Computed values

formula  symmetry  system  theory  electronic density of states near the Fermi level (within about 0.4 eV) [states/eV per atom]  spin polarization near the Fermi level [%]  maximum site-projected spin moment [μ_B]
Pt4Fe2WMo  P4/mmm  (1,1) superlattice  HISS  0.309  -9.83  3.432